Compound & Symmetry & Case & Method & Remark & Result \\
\hline
TaV$_2$N$_3$ & #155 & - & PBEsol+DMFT & - & largest long-lived d-shell local moment in the paramagnetic state 0.060 μ_B; largest instantaneous d-shell moment m$_{inst}$ 1.666 μ_B; m*/m$_{band}$ 1.203 \\
ScPdAs & #216 & - & PBEsol+DMFT & - & largest long-lived d-shell local moment in the paramagnetic state 0.000 μ_B; largest instantaneous d-shell moment m$_{inst}$ 0.776 μ_B \\
ZrRhPtAu & #47 & - & PBEsol+DMFT & - & largest long-lived d-shell local moment in the paramagnetic state 0.000 μ_B; largest instantaneous d-shell moment m$_{inst}$ 1.191 μ_B; m*/m$_{band}$ 1.016 \\
Hf$_4$CoZn & #123 & - & PBEsol+DMFT & - & largest long-lived d-shell local moment in the paramagnetic state 0.408 μ_B; largest instantaneous d-shell moment m$_{inst}$ 1.470 μ_B; m*/m$_{band}$ 1.318 \\
CoNi$_5$ & #123 & - & PBEsol+DMFT & - & largest long-lived d-shell local moment in the paramagnetic state 1.169 μ_B; largest instantaneous d-shell moment m$_{inst}$ 1.731 μ_B; m*/m$_{band}$ 2.404 \\
ordered RuAs$_{1.5}$P$_{0.5}$ & #6 & - & PBEsol+DMFT & - & largest long-lived d-shell local moment in the paramagnetic state 0.012 μ_B; largest instantaneous d-shell moment m$_{inst}$ 1.418 μ_B \\
CaHfNbIr$_2$ & #119 & - & PBEsol+DMFT & - & largest long-lived d-shell local moment in the paramagnetic state 0.122 μ_B; largest instantaneous d-shell moment m$_{inst}$ 1.746 μ_B; m*/m$_{band}$ 1.051 \\
wolframite-type nickel(II) molybdate & - & ε_[100] = +2.4%, uniaxial & PBEsol+DMFT & not the ground state & largest long-lived d-shell local moment in the paramagnetic state 1.840 μ_B; largest instantaneous d-shell moment m$_{inst}$ 1.890 μ_B \\
Sc4Ru & I4/m & - & PBEsol+DMFT & - & largest long-lived d-shell local moment in the paramagnetic state 0.015 μ_B; largest instantaneous d-shell moment m$_{inst}$ 1.437 μ_B; m*/m$_{band}$ 1.007 \\
Ti$_2$CSb & #166 & - & PBEsol+DMFT & - & largest long-lived d-shell local moment in the paramagnetic state 0.131 μ_B; largest instantaneous d-shell moment m$_{inst}$ 1.587 μ_B; m*/m$_{band}$ 1.144 \\
B2 RuAl & Pm-3m & -1.5% uniaxial strain along [111] & PBEsol+DMFT & - & largest long-lived d-shell local moment in the paramagnetic state 0.128 μ_B; largest instantaneous d-shell moment m$_{inst}$ 1.406 μ_B; m*/m$_{band}$ 1.201 \\
TiTa$_3$V$_2$N$_6$ & #155 & - & PBEsol+DMFT & - & largest long-lived d-shell local moment in the paramagnetic state 0.255 μ_B; largest instantaneous d-shell moment m$_{inst}$ 1.731 μ_B; m*/m$_{band}$ 1.219 \\
Hf$_2$NbC$_3$ & #164 & ε_[0001] = -0.8%, uniaxial & PBEsol+DMFT & - & largest long-lived d-shell local moment in the paramagnetic state 0.073 μ_B; largest instantaneous d-shell moment m$_{inst}$ 1.646 μ_B; m*/m$_{band}$ 1.032 \\
Ag2MnZrSe4 & Fmm2 & - & PBEsol+DMFT & - & largest long-lived d-shell local moment in the paramagnetic state 4.744 μ_B; largest instantaneous d-shell moment m$_{inst}$ 4.772 μ_B \\
MgLaMn$_2$Al & #119 & - & PBEsol+DMFT & - & largest long-lived d-shell local moment in the paramagnetic state 1.644 μ_B; largest instantaneous d-shell moment m$_{inst}$ 2.505 μ_B; m*/m$_{band}$ 2.950 \\
Y$_2$RuPtZn & #44 & - & PBEsol+DMFT & - & largest long-lived d-shell local moment in the paramagnetic state 0.064 μ_B; largest instantaneous d-shell moment m$_{inst}$ 1.440 μ_B; m*/m$_{band}$ 1.062 \\
ScTiCu & #129 & - & PBEsol+DMFT & - & largest long-lived d-shell local moment in the paramagnetic state 0.155 μ_B; largest instantaneous d-shell moment m$_{inst}$ 1.680 μ_B; m*/m$_{band}$ 1.065 \\
nickel disulphide & #164 & keeping the NiSe$_2$ lattice & PBEsol+DMFT & - & largest long-lived d-shell local moment in the paramagnetic state 0.093 μ_B; largest instantaneous d-shell moment m$_{inst}$ 1.119 μ_B; m*/m$_{band}$ 1.142 \\
MgTiCu$_2$Ga$_2$ & #164 & keeping the MgScCu$_2$Ga$_2$ lattice & PBEsol+DMFT & - & largest long-lived d-shell local moment in the paramagnetic state 0.141 μ_B; largest instantaneous d-shell moment m$_{inst}$ 1.670 μ_B; m*/m$_{band}$ 1.128 \\
TaRuCoAl & #99 & - & PBEsol+DMFT & - & largest long-lived d-shell local moment in the paramagnetic state 0.261 μ_B; largest instantaneous d-shell moment m$_{inst}$ 1.451 μ_B; m*/m$_{band}$ 1.302 \\
Pd$_2$Co$_3$ & #139 & - & PBEsol+DMFT & - & largest long-lived d-shell local moment in the paramagnetic state 1.334 μ_B; largest instantaneous d-shell moment m$_{inst}$ 1.797 μ_B; m*/m$_{band}$ 3.355 \\
ZrTi$_2$S$_3$H$_3$Br$_3$ & #8 & - & PBEsol+DMFT & - & largest long-lived d-shell local moment in the paramagnetic state 0.075 μ_B; largest instantaneous d-shell moment m$_{inst}$ 1.497 μ_B \\
Mo$_4$Al$_3$Pt & #42 & - & PBEsol+DMFT & - & largest long-lived d-shell local moment in the paramagnetic state 0.121 μ_B; largest instantaneous d-shell moment m$_{inst}$ 1.747 μ_B; m*/m$_{band}$ 1.099 \\
MgMnPt$_2$ & #47 & at a pressure of 1.5 GPa & PBEsol+DMFT & - & largest long-lived d-shell local moment in the paramagnetic state 3.935 μ_B; largest instantaneous d-shell moment m$_{inst}$ 4.029 μ_B \\